Computed values

A 2D slab of WVS2Se2 was studied in PBEsol (remark: doubtful), where its work function φ equals 5.77 eV.